Simulation summary

Calculations on H4In4KRb3Sb4 (R3m) with HSE06 yield an energy of mixing from KInSbH and RbInSbH in the R3m structure of 0.326 meV/atom.